DFT results

According to DFT (PBEsol), PtAl4Si in R-3m has a resistivity ρ at 300 K of 14.5 uOhm cm.
According to DFT (PBEsol), trigonal Y2LaNC2 in P-3m1 has a calculated density of 5.940 g/cm^3, a mean distance to the closest neighbouring atom of 2.522 angstrom, an a of 3.568 angstrom, a unit-cell parameter c of 8.994 angstrom and a mean Y-site bond distance (CN = 6) of 2.507 angstrom.
According to HSE06 hybrid DFT, Li2NiO2 in P-3m1 has a lowest optical-branch frequency at the BZ center (negative for an imaginary mode) of 275.8 cm^-1.
According to HSE06 hybrid DFT, orthorhombic AlWO4 in Cmmm (-4.5% uniaxial strain along [001], other dimensions held) (remark: without LO-TO splitting) has a top zone-centre optical mode of 945 cm^-1.
At the r2SCAN+SOC level, rhombohedral Zn5Cd2S5Te2 in R3m shows a formation energy from the elements of -0.76 eV atom⁻¹.
According to WC, WGe2 in I4/mmm (-0.75% uniaxial strain along [100]) has a density of states within about 0.2 eV of the Fermi energy of 0.285 states/eV per atom and an avg. Fermi velocity vF of 4.539 10⁵ m/s.
According to DFT (PBEsol), Na2SnGeI6 in R3 has an elastic modulus C13 of 16.33 GPa, an elastic modulus C33 of 28.52 GPa, an elastic modulus C44 of 10.85 GPa, a νH of 0.328, a longitudinal acoustic velocity (polycrystalline average) of 2.537 km/s and a shear sound speed (polycrystalline) of 1.284 km/s.
According to DFT-LDA, rhombohedral InCdCaNaBr6 in R3 has a volume per atom of 28.9 Å^3/atom.
At the HSE06 hybrid DFT level, B11 TiAu in P4/nmm (+3.38% shear strain between [110] and [001]) shows a density of states within about 0.2 eV of the Fermi energy of 0.378 states/eV per atom, an avg. Fermi velocity vF of 5.625 10⁵ m/s, a ΔE vs. the undeformed cell of 5.897 meV per atom and a shearing stress (τ) of 3.444 GPa.
At the r2SCAN meta-GGA level, orthorhombic TiAl2O5 in Cmcm (on the lattice of Sc2TiO5) shows a mean distance to the closest neighbouring atom of 1.955 angstrom and a mean Al-site bond distance (CN = 6) of 2.054 angstrom.
At the DFT (PBEsol) level, MgP4 in P21/c (at 5 GPa) (remark: doubtful: the gap is so narrow that the bands may be crossed or inverted) shows a computed direct band gap of 0.315 eV.
At the HSE06 hybrid DFT level, L10 VIr in P4/mmm (+1% biaxial strain in the (100) plane, other dimensions held) shows a computed VBM–CBM gap of 0.00 eV.
At the DFT-LDA level, cubic GaNaCs2H6 in Fm-3m (on the lattice of Cs2NaInH6) (remark: doubtful) shows a one-third of the trace of the high-frequency dielectric tensor of 4.353 and a directionally averaged long-wavelength refractive index of 2.086.
At the PET-OMat-S (machine-learned potential) level, cubic AlIrZrMg in F-43m shows a volume per atom of 16.8 Å^3/atom.
At the PET-MAD-S 1.6 (machine-learned potential) level, orthorhombic RuTi3 in Immm shows a volume per atom of 15.9 Å^3/atom.
According to SevenNet-0 (machine-learned potential), orthorhombic PtCo5 in Cmmm has a formation energy from the elements of -0.02 eV atom⁻¹.
According to r2SCAN meta-GGA, orthorhombic Al3In2P4As in Imm2 has a one-third of the trace of the high-frequency dielectric tensor of 8.421 and a directionally averaged long-wavelength refractive index of 2.902.
At the HSE06 hybrid DFT level, monoclinic KHS in P2_1/m shows a computed VBM–CBM gap of 4.37 eV.
According to r2SCAN meta-GGA, Ga3AlPAs3 in Pmm2 (+1.5% uniaxial strain along [010], other dimensions held) (remark: without LO-TO splitting) has a top zone-centre optical mode of 413 cm^-1.
According to r2SCAN meta-GGA, trigonal GaSb3N3As in P3m1 has a volume per atom of 20.2 Å^3/atom.
According to r2SCAN+D3(BJ), rhombohedral ZrSHCl in R3m (-2.4% uniaxial strain along [1-100]) has a ΔE vs. the undeformed cell of 5.307 meV per atom and a uniaxial stress (tension positive) of -4.240 GPa.
According to DFT (PBEsol), rhombohedral W2C in R-3m has a volume per atom of 12.2 Å^3/atom.
At the DFT (PBEsol) level, rhombohedral Zr3N2 in R3m shows a volume per atom of 14.2 Å^3/atom.
At the DD-RSH-CAM level, rhombohedral TeSO6 in R-3 (on the lattice of TeSeO6) shows a computed direct band gap of 2.991 eV.
At the DFT-LDA level, tetragonal Nb2S in P4/nmm shows a density of states within about 0.2 eV of the Fermi energy of 0.650 states/eV per atom.
At the LAK level, monoclinic In2AuAgZr8 in C2/m (remark: doubtful: it includes the strain energy of another functional's geometry) shows a formation energy from the elements of -0.17 eV atom⁻¹.
According to PET-MAD-S 1.6+D3(BJ) (machine-learned potential), triclinic SeS in P1 (remark: doubtful: it relaxed to a cell whose proportions differ from the given one's by over 8%) has a lowest optical-branch frequency at the BZ center (negative for an imaginary mode) of 56.76 cm^-1.
According to PBE0, rhombohedral VSr3PO8 in R3m (at 10 GPa) (remark: without LO-TO splitting) has a top zone-centre optical mode of 1087 cm^-1.
According to rev-vdW-DF2, trigonal InGeBiS in P3m1 has a volume per atom of 29.2 Å^3/atom.
At the r2SCAN meta-GGA level, MgHgZn2Te4 in P-4m2 shows an effective mass of electrons of 0.11 m0.
At the DFT (PBEsol) level, monoclinic In2Au2S3Se in C2 shows a Hill-averaged shear modulus GH of 14.59 GPa, an E_VRH of 38.17 GPa, a νH of 0.308, a longitudinal acoustic velocity (polycrystalline average) of 2.746 km/s and a shear sound speed (polycrystalline) of 1.447 km/s.
At the DFT (PBEsol) level, rhombohedral AuPtLa2 in R3m shows an elastic modulus C13 of 59.60 GPa, an elastic modulus C33 of 102.4 GPa, an elastic modulus C44 of 29.84 GPa, a direction-averaged ωp of 3.123 eV, a ħω_p,ab of 3.230 eV and a Drude plasma energy ħω_p along the c axis of 2.897 eV.